| Formula | Space group | Case | Theory | Remark | Result |
|---|---|---|---|---|---|
| fluorinated anatase TiO2(101), with 5.2 terminal F and 5.2 bridging F per nm², after adsorbing 1.7 HF per nm² | - | reaction HF(g) → HF(surface, split or whole), 1.16 nm² cell | rev-vdW-DF2//r2SCAN+rVV10 | not checked against measurements; a rebuilt layer, which a real surface needn't reach | mean reaction energy between zero coverage and this coverage -0.50 eV; average reaction energy from 0.9 per nm² to this coverage -0.85 eV |
| rock-salt ZrN | Fm-3m | Cu migration by the vacancy mechanism, path: the lowest for long-range travel, on Zr's site, paired with a vacancy of Zr | RPBE | not checked against measurements | activation energy for migration 2.92 eV; ΔV_m (> 0 if the migration barrier rises under compression) 2.7 Å³; rate of change of the diffusion barrier with equibiaxial tensile strain in the (001) plane, lowest value over orientations -96 meV/%; biaxial strain sensitivity of the activation energy for migration, (001) plane, tension positive, signed maximum over orientations -40 meV/%; (∂E_m/∂ε)_min over orientations, uniaxial stress along [100], tension positive -43 meV/%; maximum strain derivative of the migration barrier over orientations, uniaxial stress along [100] (tensile strain positive) 3 meV/% |
| amorphous SiO2 with 4.1 OH per nm² | - | etch step (*O)SiF3 + HF(g) + NH3(g) → *OH + NH3(g) + SiF4(g) (HF breaking the last Si-O back bond, with NH3 as the proton's relay; once the site has reacted with 1 HF), at a site where one Si atom starts bonded to F at 1.56, F at 1.57, F at 1.57, O at 1.59 Å, 1.45 nm² cell | RPBE//r2SCAN+rVV10 | not checked against measurements; a better way to the gas may need less; one patch of a glass that a learned potential made; one site of one small amorphous model; the product is barely a minimum; the surface is metastable, as it has a lower form | energy required to desorb both product molecules into the gas phase 0.08 eV |
| V_Si(H)_3 complex in the near-interface region of Si4O5N2 on Si(001) | - | 1.0 Å into the Si from interface 1 | TASK | one site in one model; the same calculation in HSE06 missed its lab check | +1/0 CTL with respect to the VBM of Si 0.18 eV; 0/-1 CTL with respect to the VBM of Si 0.84 eV |
| bare Mo(110) | - | surface Mo atom (bonded to 10 Mo, and to C and Si of the adsorbate; 0.2 Å above the adsorbate-free surface's top heavy atom; one of 2 alike) beside reacted SiMe3F (split into C2H6FSi (on Mo) and CH3 (on Mo)), coverage 0.89 per nm² | r2SCAN+rVV10 | other products may be lower | smallest bonded Mo–Mo distance 2.69 Å; largest bonded Mo–Mo distance 3.21 Å; molybdenum–carbon bond distance to the adsorbate 2.38 Å; molybdenum–silicon bond distance to the adsorbate 2.62 Å |
| single ruthenium adatom at a B step with a triangular microfacet on Ru(0001), with Ta in every third edge site | - | - | r2SCAN+rVV10 | this method missed its lab check on metal adatoms; the program warned about an electronic state; the slab's magnetism may be an artefact; the added element's arrangement is assumed | ΔE_ads at the bottom of the step, from the free atom (negative for exothermic adsorption) -5.885 eV |
| free-standing (101) slab of tetragonal (P42/nmc) HfO2 with 5 cation layers | - | indexed on a 3.6 × 3.6 × 5.2 Å cell, with 4 × (O added as a peroxide) on each face per 45 Å² cell | r2SCAN+rVV10 | not checked against measurements; it may have no barrier to the lower form; only metastable | surface stress f_xx (x along the 7.13 Å cell edge, tensile > 0) 1.75 N/m; in-plane surface stress normal to the 7.13 Å lattice vector (positive = tensile) 0.53 N/m; magnitude of the surface shear stress along the 7.13 Å cell edge 0.02 N/m |
| ZrB2 | P6/mmm, No. 191 | Au_i diffusion | r2SCAN meta-GGA | not checked against measurements | E_int − E_min, with E_int for the true interstitial and E_min for the lowest-energy form, on a host site 4.65 eV |
| clean amorphous Al2O3 | - | surface Al atom (bonded to 4 O; 2.2 Å below the adsorbate-free surface's top heavy atom) beside intact adsorbed pyridine, coverage 0.90 per nm² | r2SCAN+rVV10 | one small patch, and a learned potential made the glass; a bond of the surface opens | Al-O bond length (min) 1.73 Å; distance from Al to its farthest bonded O neighbor 1.81 Å |
| Be-doped polar orthorhombic ZrO2 (Pca2₁) with Be on 3.12% of cation sites and charge-compensating vacancies on 1.56% of O sites | - | (111) film at -2% biaxial strain, one quasi-random Zr31BeO63 cell | r2SCAN+rVV10 | - | average anion off-centering along the polar direction, relative to the fluorite sites 0.286 Å |
| 4H-SiC | - | Si_C–V_C complex, on the quasi-cubic site of C and the quasi-cubic site of C, net spin 1 μB at charge -1 and 0 μB at charge -2 | HISS + one-dimensional multiphonon theory with HSE06 coupling | the same atoms are lower as another defect; it has rearranged away from the named sites; the carrier changes its orbital on the way; one vibration describes it poorly; such values missed their lab check badly, and real capture can be far faster | electron trapping cross-section at 300 K, direct multiphonon mechanism, trap charge -1 before capture 8.9e-20 cm² |
| ZrSi2 | Cmcm, No. 63 | P_i defect, P takes a site of Si and pushes that atom out, under 1 bar each of PH3 and H2, if no compound forms | PBEsol on rescaled r2SCAN geometries | not checked against measurements | log₁₀ solubility of P (P/host atomic ratio) at 100 °C -36.2; log₁₀ solubility of P (P/host atomic ratio) at 400 °C -19.6; log₁₀ solubility of P (P/host atomic ratio) at 800 °C -11.8 |